amorphous In-Zn mixed oxide with a molar In-to-Zn ratio of 5:1, O atom (bonded to 4 In; 3.22 Å from the defect) at an O vacancy (charge +2; the missing O was bonded to 3 In; nearest metals In at 2.0 Å, In at 2.3 Å, In at 2.7 Å, In at 3.2 Å and In at 3.3 Å) by HSE06 on r2SCAN geometries (remark: such values missed their lab check; a learned potential made the glass) => quadrupole coupling C_Q of ¹⁷O -3.12 MHz
reaction MoO(acac)2* → Mo(acac)2* + O* on Mo(321), acac: acetylacetonate by r2SCAN+rVV10//rev-vdW-DF2 (remark: this method puts whole depositions too far uphill) => reaction energy (each species adsorbed separately) -0.10 eV
non-crystalline InGaZnO$_4$ carrying 6.9 OH per nm² of surface, F atom (bonded to In of the surface; F-surface In 2.15 Å) of reacted ClF3 (split into ClF2O (with O from the slab, on In) and F (on In)), adsorption density 0.86 nm⁻² by HSE06 ΔSCF on r2SCAN+rVV10 geometries (remark: its lab check passed, but had no case like this; one small patch, and a learned potential made the glass; the surface is metastable, as it has a lower form; other products may be lower) => core-level F 1s binding energy (from the vacuum level of the adsorbate-free surface, calibrated to one measured line) 688.16 eV
InPd$_5$As (P4/mmm, #123), relaxed using the r2SCAN functional by HSE => mean Fermi velocity 8.36 ×10⁵ m/s
wurtzite ZnO (P63mc), Cu on Zn's site next to a vacancy of O, charge +1, atom: O with 1 Cu at 1.88 Å and 3 Zn at 1.93 to 1.98 Å, 1.9 Å from the defect by PBEsol ΔSCF on r2SCAN geometries (remark: such values missed their lab check; less sure, as charge may have moved towards the hole) => core-level O 1s binding-energy shift (relative to the perfect crystal) 0.25 eV
amorphous multicomponent oxide with In, Ga and Zn cations in a mole ratio of 2:1:1, H atom (of a hydroxyl; nearest O at 0.968 and 2.67 Å; its O has In at 2.13 Å (which has 4 O), In at 2.39 Å (6 O), In at 2.57 Å (6 O)) at interstitial H (charge +1; as a hydroxyl; nearest metals In at 2.6 Å, In at 2.8 Å, In at 2.8 Å, In at 3.0 Å and Ga at 3.1 Å) by LAK on r2SCAN geometries (remark: such values missed their lab check, which had only other elements; a learned potential made the glass) => quadrupole coupling C_Q of ²H 0.299 MHz, field-gradient asymmetry η 0.06
clean RuAl(110) slab, Cl atom (bonded to Al and 2 Ru of the surface; one of 2 alike) of reacted GaCl3 (split into ClGa (on Ru) and 2 × Cl (on Al and Ru)), adsorption density 1.00 nm⁻² by r2SCAN+rVV10 (remark: other products may be lower) => bond length Cl-Al (to the surface) 2.41 Å, shortest bond length Cl-Ru (to the surface) 2.46 Å, longest bond length Cl-Ru (to the surface) 2.49 Å, height above the adsorbate-free surface's top heavy atom 1.9 Å
Ni$_2$HfSi$_2$ (I4/mmm, #139), J ⟂ [010] within the (100) surface plane, single crystal, Fuchs-Sondheimer-type diffuse surfaces with p = 0 by r2SCAN + a Boltzmann size-effect model (remark: not checked against measurements; its bulk resistivity comes from a calculation that missed its lab check) => thin-film resistivity at 295 K (5 nm thick) 13.6 μΩ cm, thin-film resistivity at 295 K (10 nm thick) 11.1 μΩ cm, thin-film resistivity at 295 K (20 nm thick) 9.69 μΩ cm
bare Rh(111) slab, C atom (in C5H5; bonded to H and 2 C, and to Rh of the surface; one of 5 alike) of the adsorbed product of the step RuCp2 → Ru(C5H5)* + C5H5*, adsorption density 1.01 nm⁻² by r2SCAN ΔSCF on r2SCAN+rVV10 geometries (remark: its lab check passed, but had no case like this; the product may have lower forms) => core-level C 1s binding energy (from the Fermi level, calibrated to one measured line) 284.21 eV
otherwise clean Si(001)-2×1, with one Ga atom just under the site, reaction H* + H* → H2(g) (recombinative desorption) at neighbouring atoms of two dimers in one row (Si-H and Si-H), 2.36 nm² cell by transition-state theory on r2SCAN+rVV10 (remark: this method missed its lab check on barriers; a bare dimer is flat rather than buckled in some state) => log10 of the rate constant of crossing the barrier in s⁻¹ (400 °C) -1.7, log10 of the rate constant of crossing the barrier in s⁻¹ (600 °C) 2.0, log10 of the rate constant of crossing the barrier in s⁻¹ (800 °C) 4.3, log10 of the rate constant of crossing the barrier in s⁻¹ (1000 °C) 5.9
Al(CH$_2$CHCH$_2$) on the mixed aluminum/cobalt-terminated CoAl (110) surface by RPBE//rev-vdW-DF2 (remark: the same calculation in rev-vdW-DF2 missed its lab check) => formation energy (against Al(s), CH4(g) and H2(g)) 2.50 eV
diamond cubic Si (Fd-3m), interstitial Mn, charge +2, spin 5/2, about Td symmetry by DD-PBE0 on HSE06 geometries => net spin on all the Mn atoms 3.81 electrons, net spin on all the Si atoms 1.19 electrons